First-principles data

| Formula | Space group | Case | Theory | Energy relative to the unstrained cell [meV/atom] | Mean in-plane stress, positive in tension [GPa] |
|---|---|---|---|---|---|
| sodium thorium arsenide Na2ThAs2 | P-3m1 | -1.2% biaxial strain in the (11-20) plane | PET-OMat-S (machine-learned potential) | 2.064 | -1.034 |
| lanthanum lutetium oxide LaLu3O6 | Pmn21 | -1% biaxial strain in the (100) plane | r²SCAN | 2.308 | -2.881 |